First-principles data

BeSiP2 [I-42d], Cu substituting for Be, 1 in 16
functional: r²SCAN
theoretical largest spacing between adjacent energy levels near the Fermi level: 1.290 eV
theoretical occupied-unoccupied gap: 0.000 eV

TaSnSSe3 [P3m1], bismuth atom occupying a sulfur lattice site, on 1 of 4 sublattice sites
functional: r²SCAN-L
density of states within about 0.4 eV of the Fermi energy: 0.323 states/eV per atom

Ti2Sn, slab model of the (10-10) surface, ~8 Å thick, outermost Sn replaced by Si
functional: r²SCAN
remark: doubtful
E_vac − EF: 4.0 eV

Fe4Ir, slab model of the (110) surface, slab thickness ca. 9 Å, Miller indices {310} referred to the underlying cubic lattice
functional: r²SCAN
E_vac − EF: 3.9 eV